Simulation summary

Li$_{3}$Ag$_{3}$Sb$_{2}$O$_{8}$ (R3) was studied in HSE06 (remark: doubtful: it includes the strain energy of another functional's geometry), where its energy of mixing from Ag3SbO4 and Li3SbO4 in the P-43n structure equals 19.99 meV/atom.
Within MACE-MPA-0 (machine-learned potential), Li$_{5}$AgSb$_{2}$O$_{8}$ (P-4) (remark: doubtful: the cell and its end members may not have kept one structure) is found to have an energy of mixing from Ag3SbO4 and Li3SbO4 in the P-43n structure of 7.097 meV/atom.